- CaPdCuZn intermetallic (#160), (11$\bar{2}$0)-oriented surface, 8.5-Å-thick slab: vdW-DF-C09 (remark: doubtful: it includes the strain energy of another functional's geometry) surface energy per unit area 1.44 J m-2
- RaCd2Sb2 (P-3m1): HISS+SOC calculated direct gap E$_{g}$,dir 0.473 eV
- Au6In (P4/mmm), Pb substituting for In, 1 in 4: vdW-DF3-opt2 (remark: doubtful: it includes the strain energy of another functional's geometry) substitution energy E$_{sub}$ 0.70 eV
- Ti2Al3, (100) film, about 8 Å thick ({110} on the underlying cubic axes), with Mg for the outermost Al: HSE06 work function Φ 3.37 eV
- CdHg2SSe2 (Cmc21), (100) surface, 19.2 Å film: HISS E$_{vac}$ − E$_{VBM}$ 6.38 eV
- Mo$_{2}$SSe$_{2}$Te (#8), 2D sheet, layer count 1: r2SCAN+rVV10 (remark: doubtful) E$_{vac}$ − E$_{VBM}$ 5.14 eV
- magnesium nickel phosphide MgNi$_{4}$P$_{2}$ (#166), (10$\bar{1}$1)-oriented surface, 9.7-Å-thick slab: HSE12 calculated band-gap energy 0.00 eV
- CdCu$_{2}$S$_{2}$SiTe$_{2}$ (#5), substitutional Cl impurity at the Te site ($\mathrm{Cl_{Te}}$), 1-in-8 replacement: PET-OMAD-S+D3(BJ) (machine-learned potential) substitution energy E$_{sub}$ -0.19 eV
- CaPtPdGa$_{2}$ intermetallic (#129), (100)-oriented surface, 8.2-Å-thick slab: GGA-PBEsol surface energy per unit area 1.18 J m-2
- La$_{2}$ScZn$_{3}$Ga$_{4}$ intermetallic (#21), substitutional Sn impurity at the Zn site ($\mathrm{Sn_{Zn}}$) (4-fold site), 1-in-9 replacement: GGA-PBEsol substitution energy E$_{sub}$ -0.61 eV
- C$_{3}$N$_{3}$NbTi$_{5}$ (#156), neutral N vacancy ($\mathrm{V_{N}}$) (site 2 of 3), relative to the pure elements, supercell of 48 atoms: PET-MAD-S 1.6 (machine-learned potential) energy of formation 2.32 eV
- NbV$_{2}$Ga$_{2}$ intermetallic (#127), neutral antisite Nb on the vanadium sublattice ($\mathrm{Nb_{V}}$), relative to the pure elements, supercell of 30 atoms: PET-MAD-S 1.6 (machine-learned potential) energy of formation -0.32 eV
- Y3Cu2Zn4 (C2/m): HSE06 density of states within about 0.2 eV of the Fermi energy 0.655 states/eV per atom
- magnesium cadmium zinc selenide Mg$_{2}$CdZn$_{2}$Se$_{5}$ (#44): RS-DDH calculated widest DOS gap near the Fermi level E$_{F}$ 2.674 eV, calculated energy gap between occupied and unoccupied states 2.674 eV
- TiVMo2N4 (P-6m2), F substituting for N (next to 3 Mo and 3 V), 1 in 16: HSE06 density of states within about 0.4 eV of the Fermi energy 0.305 states/eV per atom
- cadmium zinc selenide CdZn$_{2}$Se$_{3}$, 2D sheet: EV93 electron affinity χ 3.27 eV